Computed values

Formula	System	Theory	Remark	Quadrupole coupling C_Q of ⁶⁷Zn [MHz]
low-density non-crystalline InGaZnO4 (mass density 5.53 g/cm³)	Zn atom (bonded to 4 O; 3.50 Å from the defect) at an O vacancy holding one H (charge +1; as H on metal; the missing O was bonded to 1 In, 1 Ga and 1 Zn; nearest metals Zn at 1.9 Å, In at 2.1 Å, Ga at 2.7 Å, Zn at 3.4 Å and Zn at 3.4 Å)	LAK on r2SCAN geometries	such values missed their lab check; a learned potential made the glass; includes a lasting rearrangement of the glass	31.7